| Formula | Space group | Case | Method | Remark | Result |
|---|---|---|---|---|---|
| MgFePd6 | P4/mmm, No. 123 | - | PBEsol+DMFT | - | largest paramagnetic-state d-shell local moment at long times 2.938 Bohr magnetons; largest equal-time local magnetic moment of any d shell 3.056 Bohr magnetons |
| NaMnCl3(10-11) surface | R-3, No. 148 | d_slab = 5.4 Å | PBEsol+DMFT | - | largest paramagnetic-state d-shell local moment at long times 4.872 Bohr magnetons; largest equal-time local magnetic moment of any d shell 4.885 Bohr magnetons |
| wurtz-stannite AgCd2GaS4 | - | titanium-on-gallium substitution (Ti_{Ga}), substitution level 1/4 | PBEsol+DMFT | - | largest paramagnetic-state d-shell local moment at long times 0.977 Bohr magnetons; largest equal-time local magnetic moment of any d shell 1.498 Bohr magnetons |
| KCrS2O8 | P-3, No. 147 | nitrogen-on-oxygen substitution (N_{O}) (4-fold site), substitution level 1/24 | PBEsol+DMFT | - | largest paramagnetic-state d-shell local moment at long times 2.944 Bohr magnetons; largest equal-time local magnetic moment of any d shell 3.088 Bohr magnetons |
| MgVRuCo | F-43m, No. 216 | neutral vacancy on the ruthenium sublattice (v_{Ru}), simulation box of 32 atoms | PBEsol+DMFT | - | largest paramagnetic-state d-shell local moment at long times 0.202 Bohr magnetons; largest equal-time local magnetic moment of any d shell 1.923 Bohr magnetons |
| MnIr2Co(100) surface | I-4m2, No. 119 | d_slab = 3.6 Å | PBEsol+DMFT | - | largest paramagnetic-state d-shell local moment at long times 3.968 Bohr magnetons; largest equal-time local magnetic moment of any d shell 4.058 Bohr magnetons |
| Ta3Nb2CrC6 | P3m1, No. 156 | neutral antisite tantalum on the niobium sublattice (Ta_{Nb}) (site 2 of 2), simulation box of 48 atoms | PBEsol+DMFT | - | largest paramagnetic-state d-shell local moment at long times 1.586 Bohr magnetons; largest equal-time local magnetic moment of any d shell 2.372 Bohr magnetons |
| Ba2FeTaO6 | P4/mmm, No. 123 | neutral antisite iron on the barium sublattice (Fe_{Ba}), simulation box of 30 atoms | PBEsol+DMFT | not the ground state; doubtful: the run may have ended in a false, metastable or unconverged electronic or spin state | largest paramagnetic-state d-shell local moment at long times 4.817 Bohr magnetons; largest equal-time local magnetic moment of any d shell 4.834 Bohr magnetons |
| Nb2Co7(001) surface | C2/m, No. 12 | d_slab = 5.8 Å | PBEsol+DMFT | - | largest paramagnetic-state d-shell local moment at long times 0.731 Bohr magnetons; largest equal-time local magnetic moment of any d shell 1.782 Bohr magnetons; mass enhancement m*/m 1.904 |
| CrBO4 | I-4, No. 82 | - | PBEsol+DMFT | - | largest paramagnetic-state d-shell local moment at long times 0.963 Bohr magnetons; largest equal-time local magnetic moment of any d shell 1.801 Bohr magnetons |
| Li2RuBr6 | P-31m, No. 162 | free-standing 2D crystal, N = 2 layers | PBEsol+DMFT | - | largest paramagnetic-state d-shell local moment at long times 1.766 Bohr magnetons; largest equal-time local magnetic moment of any d shell 2.157 Bohr magnetons |
| Pd | Fm-3m | Re substituting for Pd, 1 in 27 | PBEsol+DMFT | - | largest paramagnetic-state d-shell local moment at long times 0.103 Bohr magnetons; largest equal-time local magnetic moment of any d shell 0.744 Bohr magnetons |
| KNaRu2O6(001) surface | C2/c, No. 15 | d_slab = 3.4 Å | PBEsol+DMFT | not the ground state | largest paramagnetic-state d-shell local moment at long times 0.265 Bohr magnetons; largest equal-time local magnetic moment of any d shell 1.528 Bohr magnetons |
| RbBaRhF6 | F-43m | - | PBEsol+DMFT | - | largest paramagnetic-state d-shell local moment at long times 0.010 Bohr magnetons; largest equal-time local magnetic moment of any d shell 0.806 Bohr magnetons |
| FeCoSn4 | I422, No. 97 | neutral vacancy on the cobalt sublattice (V_{Co}), simulation box of 24 atoms | PBEsol+DMFT | - | largest paramagnetic-state d-shell local moment at long times 1.569 Bohr magnetons; largest equal-time local magnetic moment of any d shell 2.179 Bohr magnetons |
| Ti4MnCo5(110) surface | P4/mmm, No. 123 | d_slab = 4.2 Å | PBEsol+DMFT | - | largest paramagnetic-state d-shell local moment at long times 3.571 Bohr magnetons; largest equal-time local magnetic moment of any d shell 3.713 Bohr magnetons |
| Hf4Cr3C2N5 | R3m, No. 160 | - | PBEsol+DMFT | - | largest paramagnetic-state d-shell local moment at long times 2.217 Bohr magnetons; largest equal-time local magnetic moment of any d shell 2.628 Bohr magnetons |
| Mn5Fe2Ni3 | P4/mmm, No. 123 | - | PBEsol+DMFT | - | largest paramagnetic-state d-shell local moment at long times 3.500 Bohr magnetons; largest equal-time local magnetic moment of any d shell 3.663 Bohr magnetons |
| Fe4Pt3Ni7 | P4/mmm, No. 123 | cobalt-on-iron substitution (Co_{Fe}) (site 2 of 2), 25% Co doping | PBEsol+DMFT | - | largest paramagnetic-state d-shell local moment at long times 2.452 Bohr magnetons; largest equal-time local magnetic moment of any d shell 2.728 Bohr magnetons |
| WC-type NbN | P-6m2, No. 187 | cobalt-on-niobium substitution (Co_{Nb}), substitution level 1/18 | PBEsol+DMFT | - | largest paramagnetic-state d-shell local moment at long times 0.083 Bohr magnetons; largest equal-time local magnetic moment of any d shell 1.574 Bohr magnetons |
| VCoPt2 | P4/mmm, No. 123 | - | PBEsol+DMFT | - | largest paramagnetic-state d-shell local moment at long times 0.614 Bohr magnetons; largest equal-time local magnetic moment of any d shell 1.963 Bohr magnetons |
| Mo2V2S3Te5 | P3m1, No. 156 | neutral vacancy on the tellurium sublattice (v_{Te}) (site 5 of 5), simulation box of 36 atoms | PBEsol+DMFT | - | largest paramagnetic-state d-shell local moment at long times 1.194 Bohr magnetons; largest equal-time local magnetic moment of any d shell 2.134 Bohr magnetons |
| IrRhZnGa | F-43m | - | PBEsol+DMFT | - | largest paramagnetic-state d-shell local moment at long times 0.008 Bohr magnetons; largest equal-time local magnetic moment of any d shell 1.128 Bohr magnetons |
| Hf2MnRh | - | (110) film, about 9 Å thick | PBEsol+DMFT | - | largest paramagnetic-state d-shell local moment at long times 2.387 Bohr magnetons; largest equal-time local magnetic moment of any d shell 2.860 Bohr magnetons |
| MnRu2Sb | Fm-3m, No. 225 | - | PBEsol+DMFT | - | largest paramagnetic-state d-shell local moment at long times 3.695 Bohr magnetons; largest equal-time local magnetic moment of any d shell 3.831 Bohr magnetons |
| AlB2-type NbB2 | P6/mmm, No. 191 | - | PBEsol+DMFT | - | largest paramagnetic-state d-shell local moment at long times 0.032 Bohr magnetons; largest equal-time local magnetic moment of any d shell 1.677 Bohr magnetons |
| clinopyroxene NaMnGe2O6 | - | nitrogen-on-oxygen substitution (N_{O}) (4-fold site), 4.17% N doping | PBEsol+DMFT | - | largest paramagnetic-state d-shell local moment at long times 3.944 Bohr magnetons; largest equal-time local magnetic moment of any d shell 4.032 Bohr magnetons |
| MnCrCo2Ge2 | C2/m, No. 12 | - | PBEsol+DMFT | - | largest paramagnetic-state d-shell local moment at long times 3.197 Bohr magnetons; largest equal-time local magnetic moment of any d shell 3.425 Bohr magnetons |
| NbSnTe3Se | Pm | - | PBEsol+DMFT | - | largest paramagnetic-state d-shell local moment at long times 0.153 Bohr magnetons; largest equal-time local magnetic moment of any d shell 1.730 Bohr magnetons; mass enhancement m*/m 1.090 |
| La2MnPd3Sb4 | C222, No. 21 | arsenic-on-antimony substitution (As_{Sb}) (site 2 of 3), substitution level 1/12 | PBEsol+DMFT | not the ground state | largest paramagnetic-state d-shell local moment at long times 3.546 Bohr magnetons; largest equal-time local magnetic moment of any d shell 3.678 Bohr magnetons |
| FePt2Au | R-3m, No. 166 | - | PBEsol+DMFT | - | largest paramagnetic-state d-shell local moment at long times 2.753 Bohr magnetons; largest equal-time local magnetic moment of any d shell 2.916 Bohr magnetons |
| Cs2FeNiC6N6 | Fm-3m, No. 225 | - | PBEsol+DMFT | - | largest paramagnetic-state d-shell local moment at long times 1.778 Bohr magnetons; largest equal-time local magnetic moment of any d shell 1.854 Bohr magnetons |